Calculated properties

Compound, Symmetry, Case, Theory, Mean radial displacement of the defect's first coordination shell (positive outward) [Å], Maximum atomic displacement in the host lattice [Å]
CdLi₂P₂Zn, R3m, "neutral missing Zn atom, simulation box of 24 atoms", PBE, 0.092, 0.247
K₃NbO₈, I4̄2m, "neutral missing K atom (8-fold site), simulation box of 24 atoms", r2SCAN, 0.050, 0.210
Cd₂GeO₆Sn, R3, "neutral antisite Sn on the Ge sublattice, simulation box of 40 atoms", PBE, 0.134, 0.175
AlAs₃Ga₂, P1, "neutral antisite Ga on the Al sublattice (site 1 of 2), simulation box of 24 atoms", PBEsol, 0.006, 0.007
CHf₂N₃Zr₂, P6̄m2, "neutral antisite N on the C sublattice, simulation box of 32 atoms", PBEsol, 0.007, 0.042
Cd4Hg2S3Se3, P1, "neutral Cd vacancy (site 4 of 4), 24-atom cell", r2SCAN, -0.163, 0.221
WMoS3Se, P3m1, "neutral Se-on-Mo antisite, 24-atom cell", PBE+D3(BJ), 0.087, 0.205
As₂K₂S₆Sn, P3̄, "neutral missing K atom, simulation box of 33 atoms", PBE, -0.071, 0.388
MgO₄Pb₃, P4mm, "neutral missing O atom (4-fold site), simulation box of 32 atoms", rev-vdW-DF2, -0.067, 0.147
AlAs₇In₆, I4̄m2, "neutral antisite As on the In sublattice (site 2 of 3), simulation box of 28 atoms", PBEsol, -0.031, 0.032
AlCuInO₄, R3m, "neutral missing O atom (next to 1 Cu and 3 In), simulation box of 28 atoms", PBEsol, -0.234, 0.627
Cd₄MnS₅, Cm, "neutral missing Cd atom (site 1 of 4), simulation box of 30 atoms", PBEsol, -0.062, 0.228
CaSb₂ (calcium diantimonide), P2₁/m, "neutral missing Sb atom (8-fold site), simulation box of 24 atoms", PBEsol, 0.010, 0.156
Al₂AsP, R3m, "neutral missing Al atom (next to 3 As and 1 P), simulation box of 52 atoms", LDA, -0.283, 0.334
α-diniobium carbide, Pnma, "neutral missing C atom, simulation box of 24 atoms", PBEsol, 0.028, 0.068
pyrite-type silicon diphosphide, -, "neutral antisite Si on the P sublattice, simulation box of 24 atoms", PBEsol, 0.008, 0.025